TaMo5 [Cmmm]
functional: r²SCAN
Im ε_inter at ħω = 3 eV: 22
Im ε_inter at ħω = 5 eV: 20

WOTe₇Cl₅ [Pcca, orthorhombic]
functional: r²SCAN+rVV10
hole eff. mass (b direction): 5.3 m₀
hole effective mass along [001]: 21 m₀
hole effective mass along the a axis: 46 m₀

CaScRh [P4/nmm, tetragonal]
functional: r²SCAN
number of electrons in occupied 3d states per Sc atom: 1.8
E_F-referenced center of mass of the occupied Sc 3d partial DOS: -2.17 eV
number of electrons in occupied 4d states per Rh atom: 8.7
E_F-referenced center of mass of the occupied Rh 4d partial DOS: -2.51 eV

Ge₄SiSe₆ [Cc, monoclinic]
functional: r²SCAN+rVV10
number of electrons in occupied 4s states per Ge atom: 1.9
centre of gravity of the occupied Ge 4s states with respect to the top of the valence band: -6.97 eV
number of electrons in occupied 4p states per Ge atom: 1.9
number of electrons in occupied 3p states per Si atom: 2.3
number of electrons in occupied 4p states per Se atom: 4.4
centre of gravity of the occupied Se 4p states with respect to the top of the valence band: -3.14 eV

Cs2NaTlAs2 [Ibam]
functional: r²SCAN+rVV10
number of electrons in occupied 5p states per Cs atom: 5.9
centre of gravity of the occupied Cs 5p states with respect to the top of the valence band: -9.56 eV
number of electrons in occupied 6s states per Tl atom: 1.3
centre of gravity of the occupied Tl 6s states with respect to the top of the valence band: -6.18 eV
number of electrons in occupied 6p states per Tl atom: 1.8
number of electrons in occupied 4s states per As atom: 1.7

Rb3NpSb2Te6 [C2/m]
functional: HSE06
calculated bandgap energy: 1.94 eV

Na₂CaSbH [P4/mmm, tetragonal]
functional: r²SCAN shifted to the HSE06 gap
calculated energy difference ΔE (absorption onset minus band gap): 1.05 eV
direct absorption edge (α = 10 μm⁻¹): 2.18 eV
linear absorption coefficient (direct transitions, 589 nm): 0.00 per μm
ideal PCE at 0.5 μm absorber thickness (direct transitions only): 8.3 %

LaNiPdAl5 [Imm2]
functional: r²SCAN
mean ε2 over 800–2500 nm (interband only, no Drude term): 27

YAu₂Al₃ [C2/m, monoclinic]
functional: r²SCAN
elastic stiffness C11: 187 GPa
elastic stiffness C12: 80.3 GPa
elastic stiffness C13: 76.2 GPa
elastic stiffness C22: 182 GPa
elastic stiffness C23: 83.5 GPa
elastic stiffness C33: 162 GPa

Sc₃Rh₄Ga [R3̄m, rhombohedral]
functional: r²SCAN
V/N: 15.7 Å^3/atom

FePd₄Cu₅ [P4/mmm, tetragonal]
functional: r²SCAN
N(E_F): 0.37 per eV per atom

Ca₂La₄Sb₃N₂ [I4/mmm, tetragonal]
functional: r²SCAN+rVV10
width of the hyperbolic region: 0.37 eV
mean ε2 over 800–2500 nm (interband only, no Drude term): 2.8

Ta₂Rh₉Cu [P4/mmm, tetragonal]
functional: r²SCAN
ħω_p: 4.76 eV
root-mean-square Fermi velocity: 3.77 ×10⁵ m/s
ρ_0 × λ: 9.40 ×10⁻¹⁶ Ω m²
minimum unscreened plasma frequency: 3.90 eV
maximum plasma energy ħω_p: 5.13 eV
ρλ product along the best axis: 8.18 ×10⁻¹⁶ Ω m²

Ti₃Pt₄Si₄ [Immm, orthorhombic]
functional: r²SCAN
bulk elastic modulus: 193 GPa

WAlGe [I4mm]
functional: r²SCAN
N(E_F): 0.45 per eV per atom

Mg₄PtBi [C2/c, monoclinic]
functional: r²SCAN
formation enthalpy: -0.45 eV atom⁻¹

CuScSnTeSe2 [Cmcm]
functional: r²SCAN
distance to the convex hull: 110 meV atom⁻¹
cohesive energy E_c: 3.94 eV atom⁻¹
D_calc: 5.90 g/cm^3
spin-orbit-corrected formation energy per atom: -0.848 eV atom⁻¹

Ba2ZnBiSb [P21/m]
functional: HSE06
calculated bandgap energy: 0.28 eV

Sc₂Ni₁₇ [R3̄m, rhombohedral]
functional: r²SCAN
formation enthalpy: -0.14 eV atom⁻¹

Ca₃Zn(SeO₃)₄ [I4₁/a, tetragonal]
functional: r²SCAN
electronic band gap at the r2SCAN level without SOC: 4.80 eV

Sc2Pt5Ga [Pbam]
functional: r²SCAN
number of electrons in occupied 4p states per Ga atom: 2.5
E_F-referenced center of mass of the occupied Ga 4p partial DOS: -4.62 eV

C₂₄H₁₈N₁₀O₁₀ [P1̄, triclinic]
functional: r²SCAN+rVV10
effective mass m_n* for electrons 2° away from the c axis: 2.5 m₀
m_e* (⊥ bc): 6.2 m₀
electron effective mass at 11° from the normal to the ac plane: 13 m₀

Ce₂Rh₂Tl [P4/mbm, tetragonal]
functional: r²SCAN
ħω_p: 2.17 eV
root-mean-square Fermi velocity: 1.76 ×10⁵ m/s
ρ_0 × λ: 21.0 ×10⁻¹⁶ Ω m²
minimum unscreened plasma frequency: 2.13 eV
maximum plasma energy ħω_p: 2.25 eV
ρλ product along the best axis: 20.8 ×10⁻¹⁶ Ω m²

CaLaNiO₄ [I4mm, tetragonal]
functional: r²SCAN+U
average QTAIM charge of Ca: 1.60 e
average QTAIM charge of La: 2.10 e
average QTAIM charge of Ni: 1.43 e
average QTAIM charge of O: -1.28 e

La3Ga4Ge4 [Immm]
functional: r²SCAN
ħω_p: 3.79 eV
root-mean-square Fermi velocity: 5.28 ×10⁵ m/s
ρ_0 × λ: 20.2 ×10⁻¹⁶ Ω m²
minimum unscreened plasma frequency: 3.54 eV
maximum plasma energy ħω_p: 4.11 eV
ρλ product along the best axis: 19.1 ×10⁻¹⁶ Ω m²

Sr₂CrO₄ [P2₁/m, monoclinic]
functional: r²SCAN+U
a-axis electron effective mass: 2.2 m₀
electron effective mass m_e* along the b direction: 46 m₀

GdIn₃ [Pm3̄m, cubic]
functional: r²SCAN
colour parameter L*: 87
redness (a*): 1
CIE 1976 b* coordinate: 3
C*_ab: 3

RaCoTeO₆ [C2, monoclinic]
functional: r²SCAN+U
zz component of the Ra electric-field-gradient tensor in its principal axis system: -41.1 ×10²¹ V/m²
η_Q(Ra): 0.04
zz component of the Co electric-field-gradient tensor in its principal axis system: -13.2 ×10²¹ V/m²
η_Q(Co): 0.54
absolute value of the nuclear quadrupole coupling constant of cobalt: 134 MHz
highest Co NQR frequency: 27.9 MHz

Fe₂SnBr₈ [C2/m, monoclinic]
functional: HSE06
maximum magnitude of the atomic-sphere moment μ(Fe): 3.88 μ_B
maximum magnitude of the atomic-sphere moment μ(Br): 0.17 μ_B

AgZnAsS₃ [Cc, monoclinic]
functional: r²SCAN
Pugh ratio (K/G): 2.08
longitudinal speed of sound: 4.13 km s⁻¹
shear-wave speed c_s: 2.23 km s⁻¹
average acoustic velocity: 2.49 km s⁻¹
Debye temperature (Θ_D): 269 K
κ_ph,min: 0.63 W/(m K)

Nb2Ni3Si [P63/mmc]
functional: r²SCAN
resistivity–mean free path product along the worst axis: 19.0 ×10⁻¹⁶ Ω m²
spin polarization of the current: 6 %

BaAlOsO₆ [P312, trigonal]
functional: r²SCAN shifted to the HSE06 gap
calculated energy difference ΔE (absorption onset minus band gap): 0.09 eV
direct absorption edge (α = 10 μm⁻¹): 2.39 eV
linear absorption coefficient (direct transitions, 589 nm): 8.4 per μm
ideal PCE at 0.5 μm absorber thickness (direct transitions only): 19.8 %